[r2SCAN] Mg13Ir3 [R-3c]: energy width of the hyperbolic regime = 0.00 eV, C* (CIE L*C*h) = 1, lightness index L* = 78, CIELAB red–green component = -1, b* value = 0.0, minimum principal-axis plasma energy ħω_p,min = 3.09 eV
[r2SCAN] MgNbFe4 [F-43m]: energy width of the hyperbolic regime = 0.00 eV, C* (CIE L*C*h) = 4, lightness index L* = 80, CIELAB red–green component = 0.00, b* value = 4, minimum principal-axis plasma energy ħω_p,min = 3.04 eV
[r2SCAN] Sn5SbTe4 [I4/mmm]: energy width of the hyperbolic regime = 0.00 eV, C* (CIE L*C*h) = 4, lightness index L* = 88.6, CIELAB red–green component = 4, b* value = 0.0, minimum principal-axis plasma energy ħω_p,min = 2.44 eV
[r2SCAN] UFeSi [Pnma]: energy width of the hyperbolic regime = 0.00 eV, C* (CIE L*C*h) = 2, lightness index L* = 78, CIELAB red–green component = 1, b* value = 1, minimum principal-axis plasma energy ħω_p,min = 2.24 eV
[r2SCAN] ScZrRhSi2 [C2/m]: energy width of the hyperbolic regime = 0.00 eV, C* (CIE L*C*h) = 3, lightness index L* = 75, CIELAB red–green component = 2, b* value = 3, minimum principal-axis plasma energy ħω_p,min = 2.19 eV
[r2SCAN] HfTi3C4 [Cmmm]: energy width of the hyperbolic regime = 0.00 eV, C* (CIE L*C*h) = 2, lightness index L* = 73, CIELAB red–green component = 1, b* value = 1, minimum principal-axis plasma energy ħω_p,min = 3.65 eV
[r2SCAN] CaGaGe [P63/mmc]: energy width of the hyperbolic regime = 0.00 eV, C* (CIE L*C*h) = 2, lightness index L* = 76.8, CIELAB red–green component = 1, b* value = 1, minimum principal-axis plasma energy ħω_p,min = 1.83 eV
[r2SCAN+rVV10] L11 silver antimony telluride: energy width of the hyperbolic regime = 0.00 eV, C* (CIE L*C*h) = 3, lightness index L* = 89.4, CIELAB red–green component = -2, b* value = -2, minimum principal-axis plasma energy ħω_p,min = 2.78 eV